At the RPBE level, the (001) surface of CaMnC (P4/nmm, no. 129) (remark: on (001), next to C, Ca and Mn) shows a barrier to splitting adsorbed N2 in RPBE of 1.70 eV, a barrier to splitting gaseous N2 in RPBE of 1.20 eV and a transition-state energy for splitting N2 in RPBE of 1.202 eV. At the GLLB-SC level, Cs2GeTe4 (Pnma, no. 62) shows a calculated excess of the least direct gap over the band gap in GLLB-SC of 0.02 eV. At the DFT-r2SCAN level, the (102) surface of ZrTiZn2 (P4/mmm, no. 123) shows a work function of 4.25 eV. According to DFT-r2SCAN, the (110) surface of La2Cu2O5 (Pbam, no. 55) has an adsorption energy of whole H2 in r2SCAN of -0.13 eV. According to r2SCAN+rVV10, the (103) surface of TiSnSe3 (Pnma) has a surface energy of 0.29 J/m2. At the r2SCAN+rVV10, against HSE06's band edges level, a Sn_{Te} center in Ge4TeSe3 (Pmn21, no. 31) shows a defect's donor level, below the conduction-band bottom of 0.70 eV, a defect's acceptor level, above the valence-band top of 0.29 eV and a defect's deepest level, from the nearer band edge of 0.35 eV. At the RPBE level, the (112) surface of VNi5Cu2 (I4/mmm, no. 139) (spin-restricted) shows a surface energy of 1.93 J/m2. At the DFT-r2SCAN level, the (10-11) surface of ZrOsSi (P-62m, no. 189) shows a surface energy of 2.51 J/m2. According to BEEF-vdW, on RPBE's structures, the (100) surface of CsMo2TcS3 (P21/m, no. 11) (remark: relaxed again to a volume 11% larger than its try's) has an adsorption energy of H by BEEF-vdW of 0.26 eV, an adsorption energy of S by BEEF-vdW of 0.07 eV and an adsorption energy of H less that of S by BEEF-vdW of 0.19 eV. According to r2SCAN+U, with faces that a learned potential relaxed and DFT didn't, YMoF6 (R-3, no. 148) has a formation energy of a 5 nm particle, from slabs that a learned potential relaxed and DFT didn't of -3.478 eV per atom. At the DFT-r2SCAN level, Y4C5 (P2/m, no. 10) (spin-restricted) shows a density of 4.77 g/cm³, a cohesive energy of 6.53 eV/atom and a states at Fermi level of 0.275 per eV per atom. According to DFT-r2SCAN, the (110) surface of Rb2HgSnS4 (C2) has a surface energy of 0.22 J/m2. Measurements on CdTe (F-43m) find a density of 5.86 g/cm³ (300 K) and a cohesive energy of 96 kcal/mol, or 2.08 eV per atom (four-coordinate structure). At the r2SCAN+rVV10 level, CdTe shows a density of 5.76 g/cm³ and a cohesive energy of 2.43 eV/atom. At the DFT-r2SCAN level, HfTi7Nb8C16 (P-1, no. 2) shows a density of 6.93 g/cm³, an energy above competing phases of 12 meV/atom, a cohesive energy of 7.48 eV/atom and a states at Fermi level of 0.30 per eV per atom. At the DFT-r2SCAN level, Zr2NbSi2 (P4/mbm, no. 127) shows a surface energy of the lowest termination of the easiest face of 1.96 J/m² and a work function of the lowest termination of the easiest face of 3.85 eV. According to DFT-r2SCAN, Cu6InGe (Pmm2, no. 25) has a formation energy of 0.01 eV/atom.